Calculated properties

## copper incorporated on the molybdenum sublattice at the [1-10]-axis (112) symmetric tilt grain boundary of C11b-phase MoSi2, solute coverage of 4.89 nm⁻²
r²SCAN results
shortest Cu-Si distance: 2.40 Å
shortest Cu-Mo distance: 2.98 Å
Bader charge of the Cu solute: -0.13 e
expansion normal to the boundary, relative to the clean one: 0.01 Å